Within DFT-r2SCAN, an O atom (bonded to 1 In and 2 Ga; 2.74 Å from the defect) at interstitial H (charge -1; as a hydroxyl; nearest metals Zn at 2.5 Å, In at 2.6 Å, Zn at 2.6 Å, In at 3.0 Å and Zn at 3.0 Å) in amorphous InGaZnO₄ with a low mass density of 4.75 g cm⁻³ (remark: not checked against measurements; a learned potential made the glass; it may ionize in a larger cell; metals trap two of the electrons, and in HSE06 such forms are almost never as stable as charge +1; without the cell's charged background, about 0.2 eV higher per unit of positive charge; with the core hole its sign may differ) is found to have an initial-state contribution to the O 1s binding energy shift from the average over O atoms in the defect-free film of -0.07 eV and a change in the atom's initial-state O 1s binding energy on introducing the defect of -0.23 eV.